barium calcium copper fluoride (BaCa2CuF8) [P-1] by r²SCAN -> elastic constant (C44) 28.7 GPa, elastic constant (C55) 25.0 GPa, elastic constant (C66) 38.2 GPa, elastic constant (C14) 3.6 GPa, elastic constant (C15) 7.2 GPa, elastic constant (C16) 4.1 GPa
FeTi3(PO4)6 [R3] by r2SCAN+U -> elastic constant (C15) 0.4 GPa
YAu3Al intermetallic [P21/m] by r²SCAN -> elastic constant (C46) 7.6 GPa
Mo2Ni6Rh [C2/m] by r²SCAN -> elastic constant (C11) 392 GPa, elastic constant (C12) 212 GPa, elastic constant (C13) 149 GPa, elastic constant (C22) 350 GPa, elastic constant (C23) 218 GPa, elastic constant (C33) 392 GPa
HfRh5 intermetallic [Cmmm] by r²SCAN -> elastic constant (C44) 160 GPa, elastic constant (C55) 158 GPa, elastic constant (C66) 152 GPa
manganese niobium oxide (Mn3NbO8) [Cc] by r2SCAN+U -> elastic constant (C46) 3.6 GPa
NbPt8 intermetallic [I4/mmm] by r²SCAN -> elastic constant (C11) 388 GPa, elastic constant (C12) 189 GPa, elastic constant (C13) 230 GPa, elastic constant (C33) 358 GPa, elastic constant (C44) 112 GPa, elastic constant (C66) 69.3 GPa
α-BP3N6 by r²SCAN -> elastic constant (C44) 144 GPa, elastic constant (C55) 164 GPa, elastic constant (C66) 132 GPa, elastic constant (C15) -14.0 GPa, elastic constant (C25) -1.8 GPa, elastic constant (C35) -6.5 GPa
ordered Mg0.5Zn0.5S [P3m1] by r²SCAN -> elastic constant (C11) 104 GPa, elastic constant (C12) 52.4 GPa, elastic constant (C13) 43.8 GPa, elastic constant (C33) 119 GPa, elastic constant (C44) 21.4 GPa, elastic constant (C14) -0.7 GPa
ordered GeSe0.75S0.25 [P-1] by r2SCAN+rVV10 -> elastic constant (C45) 0.3 GPa, elastic constant (C46) 0.0 GPa, elastic constant (C56) -0.1 GPa
hafnium tantalum boride (HfTaB3) [Cmcm] by r²SCAN -> elastic constant (C11) 485 GPa, elastic constant (C12) 146 GPa, elastic constant (C13) 158 GPa, elastic constant (C22) 613 GPa, elastic constant (C23) 96.2 GPa, elastic constant (C33) 596 GPa
calcium copper silicide (Ca2Cu3Si) [Cm] by r²SCAN -> elastic constant (C11) 101 GPa, elastic constant (C12) 41.1 GPa, elastic constant (C13) 34.5 GPa, elastic constant (C22) 153 GPa, elastic constant (C23) 39.1 GPa, elastic constant (C33) 105 GPa
LaRuIn intermetallic [C2/m] by r²SCAN -> elastic constant (C44) 38.7 GPa, elastic constant (C55) 37.4 GPa, elastic constant (C66) 39.7 GPa, elastic constant (C15) 3.2 GPa, elastic constant (C25) 6.8 GPa, elastic constant (C35) -18.0 GPa
CuAu2PS4 [P1] by r²SCAN -> elastic constant (C24) 10.5 GPa, elastic constant (C25) -1.3 GPa, elastic constant (C26) 4.3 GPa, elastic constant (C34) 4.8 GPa, elastic constant (C35) 0.4 GPa, elastic constant (C36) 6.5 GPa
CaInSn2 intermetallic [P4/mmm] by r²SCAN -> elastic constant (C11) 65.7 GPa, elastic constant (C12) 41.7 GPa, elastic constant (C13) 36.5 GPa, elastic constant (C33) 66.0 GPa, elastic constant (C44) 13.7 GPa, elastic constant (C66) 23.3 GPa
La4Pt3Cu intermetallic [Pm] by r²SCAN -> elastic constant (C46) -1.0 GPa